Simulation summary

ZnHgS₂ in P6₃mc, uniaxially strained by +0.8% along [112̄0] | WC | calculated band-gap energy 0.48 eV
ZrSSe in P2₁/m, lattice fixed to that of SnSSe | r2SCAN+D3(BJ) | calculated band-gap energy 0.93 eV; vs measured: ZrSSe (P-3m1): band gap = 1.46 eV (single crystal, n-type, approximate)
VTaLi₂O₆ in R3̄ | GGA-PBEsol | calculated band-gap energy 1.41 eV
CuK₂As in Cmcm, -2.25% equibiaxial strain in (001) | GGA-PBE | calculated band-gap energy 1.11 eV
In₃Cu₄Au in P6̄m2, lattice fixed to that of AuPd₄In₃ | LDA | calculated band-gap energy 0.00 eV
PtRu₉ in P6̄m2, -0.5% equibiaxial strain in (101̄0) | GGA-PBEsol | calculated band-gap energy 0.00 eV
B2 TlMg, +0.75% equibiaxial strain in (001) | AM05+SOC | calculated band-gap energy 0.00 eV; vs measured: unstrained TlMg (Pm-3m): band gap = 0 eV (a metal, no gap)
TiZrPb₂O₆ in R3m | GGA-PBE | calculated band-gap energy 2.59 eV
ZrSi4C5 in I-4 | AM05 | calculated band-gap energy 1.78 eV
Sr2CaF6 in Immm, at 15 GPa | HSE | calculated band-gap energy 10.02 eV
Ba2CoTaO6 in P4/mmm | HSE03 | calculated band-gap energy 0.00 eV
MgGeO₂ in Amm2, at 15 GPa | GGA-PBE | calculated band-gap energy 0.81 eV
In₂Zn₂O₅ in P6₃/mmc, +3% biaxial strain parallel to (0001), zero out-of-plane strain | PBE0@PBE | calculated band-gap energy 2.89 eV; vs measured: In2Zn2O5 (phase not stated): band gap = 2.9 eV (3.6e+20 carriers per cm³)
NiPtCoMn in Pmmm, +1.5% equibiaxial strain in (001) | vdW-DF2 | calculated band-gap energy 0.00 eV
SiSe₂ in Ibam, +0.75% equibiaxial strain in (100) | HSE06@PBE | calculated band-gap energy 2.39 eV; vs measured: unstrained SiSe2 (phase not stated): band gap = 2.4 eV
AlGa₃N₄ in Cm | PBE0@PBE | calculated band-gap energy 4.38 eV; vs measured: Al0.25Ga0.75N (alloy): optical gap = 4.2 eV (film, nanostructure, 10 K, approximate absorption edge, waveguide layer in GaN quantum dot heterostructure, photoluminescence excitation)
Zr₃GeO₈ in Amm2 | HSE | calculated band-gap energy 4.36 eV
GeSb₂Te₄, atomically thin sheet | HSE (remark: doubtful: the step to a band edge, which was taken from another method's bands, may not hold here) | calculated band-gap energy 0.58 eV
ReHfS₂Se₂ in P3m1, lattice fixed to that of MoReS₂Se₂ | PBE+D3(BJ) | calculated band-gap energy 0.00 eV
Cd₄Se₃Te in P4/mmm | HSE | calculated band-gap energy 0.00 eV
Al₂GaInP₄ in Pm | HSE06@PBE | calculated band-gap energy 2.25 eV
rutile SnO2 in P42/mnm, at 6 GPa | PBE0@PBE | calculated band-gap energy 3.43 eV; vs measured: SnO2 (tetragonal, P42/mnm) at ambient pressure: band gap = 3.6 eV
hexagonal InNi₂ in P6₃/mmc, at 12 GPa | GGA-PBE | calculated band-gap energy 0.00 eV
GaBNP in P-6m2, at 1 GPa | PBEsol+D3(BJ) | calculated band-gap energy 0.75 eV
TiSn3Se8 in R-3m | HSEsol | calculated band-gap energy 0.47 eV
CdI2-type SnSe₂, +2.4% equibiaxial strain in (0001) | LDA+SOC | calculated band-gap energy 0.00 eV; vs measured: unstrained SnSe2 (CdI2 type (C6), P-3m1): band gap = 1.0 eV (indirect)
Cd₅PbSe₅Te in Cm | HSE06@PBE | calculated band-gap energy 1.74 eV
AlGa₂ScO₆ in R3, +3% equibiaxial strain in (0001) | GGA-PBE | calculated band-gap energy 3.08 eV
NbYCd₂O₆ in Fm3̄m | r²SCAN | calculated band-gap energy 0.00 eV
beta-Si₃N₄ in P6₃/m, -3% strain along [11̄00], no Poisson relaxation | r²SCAN | calculated band-gap energy 4.85 eV; vs measured: unstrained Si3N4 (amorphous): band gap = 5.0 eV (approximate value)
NbTi₂Zr₂N₅ in C2/m, -1% equibiaxial strain in (001) | GGA-PBEsol | calculated band-gap energy 0.00 eV
AlSc₄Y₃N₈ in Pmmm | r2SCAN+D3(BJ) | calculated band-gap energy 0.48 eV